First-principles data

Calculations on ZnTiWO6 (R3) with r²SCAN yield an ε∞ (r2SCAN) of 5.51.

Calculations on Tl4BSe2SCl (Cm) with r²SCAN yield an ε∞ (r2SCAN) of 6.40.

Calculations on KCu2GaS3 (Ama2) with r²SCAN yield an ε∞ (r2SCAN) of 7.04.

With r²SCAN, we obtain for TlSn4SbO12 (P21212) an ε∞ (r2SCAN) of 4.57.

With r²SCAN, we obtain for CsCaICl2 (I4/mcm) an ε∞ (r2SCAN) of 2.92.

With r²SCAN, we obtain for NaCuHfSe3 (Cmcm) an ε∞ (r2SCAN) of 8.63.

Calculations on K2TiS3 (Cmcm) with r²SCAN yield an ε∞ (r2SCAN) of 4.82.

Calculations on CdHSI (Pmn21) with r²SCAN yield an ε∞ (r2SCAN) of 5.20.

Calculations on Na2MgSiS4 (C2) with r²SCAN yield an ε∞ (r2SCAN) of 3.73.

Calculations on Li2HfWO6 (R3) with r²SCAN yield an ε∞ (r2SCAN) of 4.72.

Calculations on Li2BeSbH (R3m) with r²SCAN yield an ε∞ (r2SCAN) of 7.17.

With r²SCAN, we obtain for Mg2CdAs2 (P3m1) an ε∞ (r2SCAN) of 11.34.